Computed values

compound, symmetry, case, theory, calculated band gap Eg [eV]
AuRbS, "Cmcm, no. 63", using the KAuS cell parameters, DFT-r2SCAN, 2.42